First-principles data

Nb lattice-matched in-plane to an V(100) substrate was studied in PBEsol (remark: the same calculation in r2SCAN+rVV10 missed its lab check on wetting; a layer relaxed to another structure in this method), where its overlayer-to-subsurface energy difference per atom, E_sub − E_surf, for the first ML capped by one substrate layer equals 0.63 eV.
pseudomorphic Ru on Pd(110) was studied in RPBE (remark: the same calculation in r2SCAN+rVV10 missed its lab check on wetting; the slab's magnetism may be an artefact), where its overlayer-to-subsurface energy difference per atom, E_sub − E_surf, for the first ML capped by one substrate layer equals -0.50 eV.
Within RPBE, V grown pseudomorphically on fcc Co(111) (remark: the same calculation in r2SCAN+rVV10 missed its lab check on wetting; a layer relaxed to another structure in this method) is found to have an overlayer-to-subsurface energy difference per atom, E_sub − E_surf, for the first ML capped by one substrate layer of -0.31 eV.
Within r²SCAN+rVV10, Re lattice-matched in-plane to an Pd(100) substrate (remark: this method missed its lab check on wetting; the program warned about an electronic state; the slab's magnetism may be an artefact) is found to have an overlayer-to-subsurface energy difference per atom, E_sub − E_surf, for the first ML capped by one substrate layer of -1.28 eV.
Rh lattice-matched in-plane to an Fe(110) substrate was studied in RPBE (remark: the same calculation in r2SCAN+rVV10 missed its lab check on wetting; a layer relaxed to another structure in this method), where its overlayer-to-subsurface energy difference per atom, E_sub − E_surf, for the first ML capped by one substrate layer equals 0.32 eV.